| Formula | Symmetry | Case | Method | DOS near EF (about ±0.2 eV) [states/eV per atom] |
|---|---|---|---|---|
| TaCu5 | P4/mmm | (110) surface, 3.8 Å film | HSE | 0.518 |
| Ge2 N1 Sc2 Ti2 | I4/mmm | (100) facet, d_slab = 10.0 Å | r²SCAN+SOC | 0.825 |